Computed values

Task: estimate the HSE12 result for Ag3CoCu3Ru (#10).
Answer: density of states within about 0.4 eV of the Fermi level 0.278 states/eV per atom, spin polarisation near the Fermi level -5.93 % and largest spin moment on one atom 2.308 μB

Task: estimate the HSE result for CMgTi2 (11-20) (#166) (7.7 Å film).
Answer: calculated band gap 0.00 eV